First-principles data

Within r2SCAN+D3(BJ)-ATM, B3N4Sc in Imm2 (on the lattice of AlB3N4) is found to have a computed VBM–CBM gap of 0.00 eV.
A sheet of Fe2STe (+1.2% uniaxial strain in its plane, at right angles to a shortest lattice vector) was studied in MS2 (remark: doubtful), where its computed VBM–CBM gap equals 0.00 eV.
θ-Al2O3 in C2/m (+3% biaxial strain in the (001) plane) was studied in PBE, where its computed VBM–CBM gap equals 4.03 eV. In the lab, unstrained Al2O3 (θ, C2/m) shows a band gap of 7.4 eV.
Al2HfO6Sr in R32 was studied in HSE06, where its computed VBM–CBM gap equals 5.28 eV.